r²SCAN gives the Zn_Ge defect (site 1 of 2) in trigonal Pt₂Ge (P31m, No. 157) (sublattice concentration 1/18) a density of states within about 0.4 eV of the Fermi level of 0.260 states/eV per atom. OFR2 predicts that Pb substituting for Sn in D019 Ti3Sn (P63/mmc) (16.7% Pb) has a density of states within about 0.4 eV of the Fermi level of 1.207 states/eV per atom. BEEF-vdW gives monoclinic Ir₆CoNi (C2/m, No. 12) a density of states within about 0.4 eV of the Fermi level of 1.170 states/eV per atom, a spin polarisation near the Fermi level of -5.76 % and a largest spin moment on one atom of 1.522 μB. r²SCAN predicts that cubic Ba₃Nb₄O₁₂ (Im3̄m, No. 229) (remark: doubtful: the k-mesh, or the interpolation on it, may be too coarse) has a density of states within about 0.4 eV of the Fermi level of 0.178 states/eV per atom. HSE06 gives tetragonal LaRhBN (P4/nmm, No. 129) a density of states within about 0.4 eV of the Fermi level of 0.137 states/eV per atom. r²SCAN predicts that Nb substituting for V in V2MoCo (Fm-3m) (1 in 16) has a density of states within about 0.4 eV of the Fermi level of 0.766 states/eV per atom, a spin polarisation near the Fermi level of 41.77 %, a net spin moment of the cell of 8.014 μB and a largest spin moment on one atom of 1.373 μB. Measurements on Mn3SnN (T1 tetragonal (c/a > 1)) find an ordered moment of 3.5 μB (for Mn, Mn(III) site, approximate, preliminary data, neutron diffraction). r²SCAN predicts that orthorhombic Mn₃SnN (Cmcm, No. 63) (remark: doubtful: it relaxed to a cell whose proportions differ from the given one's by over 8%) has a density of states within about 0.4 eV of the Fermi level of 0.606 states/eV per atom, a spin polarisation near the Fermi level of -12.14 % and a largest spin moment on one atom of 3.380 μB. r²SCAN gives a neutral Cu vacancy in MgScNiCu (F-43m) (32-atom cell) a density of states within about 0.4 eV of the Fermi level of 0.642 states/eV per atom. r2SCAN+D3(BJ) gives the Liᵢ⁰ defect in monoclinic HfWTi₂O₈ (C2/m, No. 12) (calculated in a cell of 36 atoms) a density of states within about 0.4 eV of the Fermi level of 0.291 states/eV per atom, a spin polarisation near the Fermi level of 73.53 %, a net spin moment of the cell of 6.999 μB and a largest spin moment on one atom of 0.830 μB. GGA-PBEsol predicts that the Cu_Cr defect in L12 CrPt₃ (sublattice concentration 1/8) has a density of states within about 0.4 eV of the Fermi level of 1.085 states/eV per atom, a spin polarisation near the Fermi level of 53.98 % and a largest spin moment on one atom of 2.664 μB. LDA gives S substituting for C in Y3SnC (R-3m) (1 in 7) a density of states within about 0.4 eV of the Fermi level of 0.486 states/eV per atom. GGA-PBEsol gives the Cu_Pt defect (site 1 of 3) in orthorhombic Y₂Pt₄Al₃Sn (C222, No. 21) (sublattice concentration 1/12) a density of states within about 0.4 eV of the Fermi level of 0.492 states/eV per atom. HSE06 predicts that the V_Co⁰ defect (site 2 of 7) in trigonal Co₇Ge₂Si₂ (P3m1, No. 156) (calculated in a cell of 33 atoms) has a density of states within about 0.4 eV of the Fermi level of 0.200 states/eV per atom, a spin polarisation near the Fermi level of -9.99 %, a net spin moment of the cell of 28.33 μB and a largest spin moment on one atom of 2.076 μB. GGA-PBEsol gives monoclinic Zr₆CN₅ (C2/m, No. 12) a density of states within about 0.4 eV of the Fermi level of 0.285 states/eV per atom. HSE06 gives the Sb_Nb defect in cubic Nb₃Rh (Pm3̄n, No. 223) (sublattice concentration 1/24) a density of states within about 0.4 eV of the Fermi level of 0.560 states/eV per atom. vdW-DF-cx gives Hf substituting for Ca (next to 3 Ba, 1 Ca and 4 Sr) in Ba2Sr2Ca3 (R-3m) (1 in 12) a density of states within about 0.4 eV of the Fermi level of 1.542 states/eV per atom. GGA-PBEsol gives orthorhombic MnCo₂Ru₃ (Amm2, No. 38) a density of states within about 0.4 eV of the Fermi level of 1.133 states/eV per atom and an energy of mixing from MnRu5 and MnCo5 in the Amm2 structure of 9.076 meV/atom. r²SCAN gives the Sb_Ga defect in NaCl-type gallium monotelluride (sublattice concentration 1/16) a density of states within about 0.4 eV of the Fermi level of 0.384 states/eV per atom. rev-vdW-DF2 predicts that Cd substituting for Al in YAlGe (I4/mmm) (1 in 10) has a density of states within about 0.4 eV of the Fermi level of 0.414 states/eV per atom. GGA-PBEsol gives η2-AlCu (C2/m, No. 12) a density of states within about 0.4 eV of the Fermi level of 0.207 states/eV per atom. r²SCAN gives the V_S⁰ defect (site 4 of 5) in a sheet of NbW₂S₅Te (calculated in a cell of 27 atoms) a density of states within about 0.4 eV of the Fermi level of 0.224 states/eV per atom. SCAN gives the V_Ti⁰ defect in orthorhombic TiSiGe (Fdd2, No. 43) (calculated in a cell of 36 atoms) a density of states within about 0.4 eV of the Fermi level of 0.408 states/eV per atom. GGA-PBEsol gives the Ni_Zn⁰ defect (next to 4 Fe and 8 Zn) in tetragonal FeNiZn₂ (P4mm, No. 99) (calculated in a cell of 32 atoms) a density of states within about 0.4 eV of the Fermi level of 0.611 states/eV per atom, a spin polarisation near the Fermi level of -20.16 %, a net spin moment of the cell of 20.89 μB and a largest spin moment on one atom of 2.360 μB. r2SCAN+D3(BJ)+SOC predicts that the Cd_Al defect (site 1 of 3) in orthorhombic PtCuAl₆ (Pmmm, No. 47) (sublattice concentration 1/24) has a density of states within about 0.4 eV of the Fermi level of 0.349 states/eV per atom.